Computed values

LAK on r2SCAN geometries run on 0.463 at.% Si-substituted Ge (Fd-3m, impurity density 2.0×10²⁰ cm⁻³), periodic dopants in charge state q = 0, undoped lattice parameters from r2SCAN, w/o SOC, CB edge taken as Ec(L) (remark: the same calculation in HSE06 missed its lab check) finished: computed change in the band gap on doping (between the host-like band edges) = 0.004 eV
r²SCAN run on rhombohedral (R3m) InGaZnO4 in which 6.25% of the Ga is replaced by Sn ([Sn] = 7.7×10²⁰ cm⁻³), layered Ga/Zn ordering, periodically repeated neutral impurities, r2SCAN lattice of the pure host crystal, spin-orbit coupling not included (remark: the same calculation in HSE06 missed its lab check) finished: computed change in the band gap on doping (between the host-like band edges) = -0.095 eV
r2SCAN on r2SCAN+rVV10 geometries run on arsenic-doped 2H-WSe2 (P63/mmc) at a doping level of 3.2×10²⁰ atoms/cm³ (1% Se-site substitution), periodically doped bulk layered solid, neutral dopants, cell held at the pristine r2SCAN+rVV10 size and shape, no spin-orbit interaction (remark: the same calculation in HSE06 missed its lab check) finished: computed change in the band gap on doping (between the host-like band edges) = -0.028 eV
TASK on r2SCAN geometries run on 0.781 at.% Bi-substituted Ge (Fd-3m, impurity density 3.4×10²⁰ cm⁻³), periodic dopants in charge state q = 0, undoped lattice parameters from r2SCAN, w/o SOC, CB edge taken as Ec(L) (remark: the same calculation in HSE06 missed its lab check; the band edge that is followed isn't the host's outermost in this method) finished: computed change in the band gap on doping (between the host-like band edges) = -0.034 eV
LAK on r2SCAN geometries run on rhombohedral (R3m) InGaZnO4 in which 4% of the In is replaced by Al ([Al] = 4.9×10²⁰ cm⁻³), layered Ga/Zn ordering, periodically repeated neutral impurities, r2SCAN lattice of the pure host crystal, spin-orbit coupling not included (remark: the same calculation in HSE06 missed its lab check) finished: computed change in the band gap on doping (between the host-like band edges) = 0.002 eV
r²SCAN run on P-4m2 Si3Ge with 2.5×10²⁰ Sb atoms/cm³ occupying 0.694% of the Si positions, ordered alloy, periodic array of neutral dopants, site beside 2 Si and 2 Ge, at the undoped r2SCAN lattice, site symmetry mm2, no spin-orbit coupling (remark: the same calculation in HSE06 missed its lab check; another form is close in energy, and other methods may prefer it) finished: computed change in the band gap on doping (between the host-like band edges) = -0.013 eV
r²SCAN run on 1.85 at.% Sb-substituted Si (Fd-3m, impurity density 9.2×10²⁰ cm⁻³), without spin-orbit coupling, periodic arrangement of neutral dopant atoms, undoped bulk r2SCAN cell dimensions (remark: the same calculation in HSE06 missed its lab check) finished: computed change in the band gap on doping (between the host-like band edges) = -0.019 eV
LAK on r2SCAN geometries run on InAs (F-43m) with Si replacing 3.12% of the As atoms (5.6×10²⁰ cm⁻³), periodically repeated neutral impurity, at the pure host's r2SCAN+rVV10 lattice constants, SOC not included (remark: the same calculation in HSE06 missed its lab check) finished: computed change in the band gap on doping (between the host-like band edges) = -0.002 eV